Simulation summary

When the (100) surface of K2CdSbH in P21/m (21.2 Å film) is calculated with HSEsol, the conduction band minimum below the vacuum level is 0.90 eV.

When YAgS$_2$ (11$\bar{2}$0) in P3m1 (6.0 Å thick film) is calculated with HSE06 hybrid DFT, the conduction band minimum below the vacuum level is 2.56 eV.

When Y$_3$Sc$_2$InN$_6$ (0 1 0) in Cmmm (14.2 Å thick film) is calculated with DFT-LDA, the conduction band minimum below the vacuum level is 3.22 eV.

When Mg$_2$Cd$_3$S$_5$ (1 0 0) in I$\bar{4}$m2 (8.2 Å thick film) is calculated with HSE12s, the conduction band minimum below the vacuum level is 3.62 eV.

We ran HSE06 hybrid DFT on Hg$_2$ZnTe$_3$ (0 1 0) in Cc (20.3 Å thick film) and found that its conduction band minimum below the vacuum level is 4.30 eV.

When the (100) surface of HfSi2C3 in Imm2 (4.8 Å film) is calculated with HISS, the conduction band minimum below the vacuum level is 4.08 eV.

When Cd$_2$ZnSeTe$_2$ (1 0 0) in I$\bar{4}$m2 (4.4 Å thick film) is calculated with r2SCAN meta-GGA, the conduction band minimum below the vacuum level is 3.39 eV.

We ran optB88-vdW on the (010) surface of Ba4PI5 in C2/m (9.7 Å film) and found that its conduction band minimum below the vacuum level is 2.23 eV.

We ran r2SCAN meta-GGA on MgCd$_4$Se$_2$Te$_3$ (0 1 0) in Cm (8.9 Å thick film) and found that its conduction band minimum below the vacuum level is 3.81 eV.

When the (0 0 1) facet of YbBr$_2$ (ytterbium(II) bromide) in Pbcn (10.8 Å thick film) is calculated with r2SCAN meta-GGA, the conduction band minimum below the vacuum level is 2.60 eV.

When a slab model of the (010) surface of SiS$_2$ (silicon disulfide) (around 12 angstroms thick, outermost sulfur swapped out for selenium) is calculated with GGA-PBEsol, the conduction band minimum below the vacuum level is 3.99 eV.

When YAgSSe (10$\bar{1}$1) in R$\bar{3}$m (11.2 Å thick film) is calculated with r2SCAN meta-GGA, the conduction band minimum below the vacuum level is 3.69 eV.

When CsCNSe (1 0 0) in Pnma (4.0 Å thick film) is calculated with HSE06 hybrid DFT, the conduction band minimum below the vacuum level is 1.47 eV.

When Ca$_2$MgS$_3$ (0 1 0) in Immm (13.8 Å thick film) is calculated with rMS-RPBEl, the conduction band minimum below the vacuum level is 1.69 eV.

We ran HISS on a two-dimensional crystal of MoNCl$_3$ (molybdenum nitride trichloride) in P$\bar{1}$ (1L nanosheet) and found that its conduction band minimum below the vacuum level is 5.86 eV.

We ran r2SCAN+D3(BJ) on a sheet of InS in R-3m (3 layers) and found that its conduction band minimum below the vacuum level is 4.65 eV.

We ran HSE12 on a two-dimensional crystal of In$_6$Ga$_2$TeSe$_7$ in Cm (N = 2 layers) (remark: doubtful) and found that its conduction band minimum below the vacuum level is 3.96 eV.

When Pt$_2$AgTe$_3$ (0001) in P$\bar{3}$m1 (5.2 Å thick film) is calculated with GGA-PBEsol, the conduction band minimum below the vacuum level is 4.31 eV.

When CaIr$_2$O$_6$ (10$\bar{1}$1) in P$\bar{3}$1m (13.2 Å thick film) is calculated with r2SCAN+D3(BJ)-ATM (remark: doubtful), the conduction band minimum below the vacuum level is 5.28 eV.

We ran HSE06 hybrid DFT on the (11-20) surface of InSnSb in P3m1 (4.3 Å film) (remark: doubtful) and found that its conduction band minimum below the vacuum level is 4.04 eV.

When a two-dimensional crystal of CaOBr in C2/m (N = 2 layers) is calculated with mBEEF, the conduction band minimum below the vacuum level is 4.18 eV.

We ran HSEsol on Sr$_2$PtNiO$_6$ (11$\bar{2}$0) in R$\bar{3}$ (8.3 Å thick film) (remark: doubtful) and found that its conduction band minimum below the vacuum level is 6.11 eV.

When a slab model of the (110) surface of Mg$_2$Sc$_2$MnS$_6$ (roughly 10 angstroms thick, using the ordered phase's crystallographic axes, outermost sulfur atoms replaced by oxygen) is calculated with r2SCAN meta-GGA, the conduction band minimum below the vacuum level is 2.65 eV.

We ran r2SCAN meta-GGA on Rb$_2$PdO$_2$ (0 1 0) in Immm (9.2 Å thick film) and found that its conduction band minimum below the vacuum level is 2.29 eV.

We ran PBEsol+D3(BJ) on AuAlS$_2$ (1 0 1) in P4$_2$/m (16.7 Å thick film) and found that its conduction band minimum below the vacuum level is 3.75 eV.

We ran HSE06+D3(BJ) on a two-dimensional crystal of O3-cobalt dioxide (N = 2 layers) (remark: doubtful) and found that its conduction band minimum below the vacuum level is 6.90 eV.

When the (0 0 1) facet of LaVO$_4$ (lanthanum vanadate) in I4$_1$/a (14.8 Å thick film) is calculated with SCAN+rVV10, the conduction band minimum below the vacuum level is 3.69 eV.

When a slab model of the (001) surface of GeO$_2$ (germanium dioxide) (around 10 angstroms thick, outermost oxygen swapped out for sulfur) is calculated with r2SCAN meta-GGA, the conduction band minimum below the vacuum level is 4.93 eV.

When Si$_2$CGe (1 0 0) in Fmm2 (7.0 Å thick film) is calculated with DFT-LDA, the conduction band minimum below the vacuum level is 4.40 eV.

We ran HSE03 on NaMoF$_6$ (0 0 1) in Fm$\bar{3}$m (4.2 Å thick film) (remark: doubtful: this k-mesh is coarse for a metal) and found that its conduction band minimum below the vacuum level is 5.01 eV.

When the (1 0 0) facet of rhodium(III) oxide(II) (10.8 Å thick film) is calculated with r2SCAN meta-GGA, the conduction band minimum below the vacuum level is 4.09 eV.

We ran optB86b-vdW on Al$_3$P$_2$Sb (0 1 0) in Imm2 (12.1 Å thick film) and found that its conduction band minimum below the vacuum level is 4.45 eV.